{"formula": "Cu(111) (clean surface)", "case": "surface Cu atom (bonded to 9 Cu, and to Cl of the adsorbate; level with the adsorbate-free surface's top heavy atom; one of 9 alike) beside reacted BiCl3 (split into Bi (on Cu) and 3 × Cl (on Cu)), θ = 1.14 nm⁻²", "xc": "r²SCAN ΔSCF on r²SCAN+rVV10 geometries", "remark": "its lab check passed, but had no case like this; other products may be lower", "Cu 2p3/2 core-level binding energy relative to EF (calibrated against one experimental peak) [eV]": 932.65, "ΔEB(Cu 2p3/2) relative to the substrate line [eV]": -0.16, "initial-state term of ΔEB(Cu 2p3/2) relative to the substrate line [eV]": -0.35, "final-state term of ΔEB(Cu 2p3/2) relative to the substrate peak [eV]": 0.19}
{"formula": "bare Cu2O (111) substrate", "case": "surface Cu atom (bonded to O, and to N of the adsorbate; 0.3 Å below the adsorbate-free surface's top heavy atom) beside intact adsorbed SiMe2(NMe2)2, θ = 0.81 nm⁻²", "xc": "HSE06 ΔSCF on r²SCAN+rVV10 geometries", "remark": "its lab check passed, but had no case like this; another termination may be more stable; the surface is metastable, as it has a lower form; its calibration, in a metal, may not carry over; less sure for a transition metal in a compound", "EB(Cu 2p3/2) (adsorbate-free surface E_vac = 0, calibrated to one experimental line) [eV]": 937.80}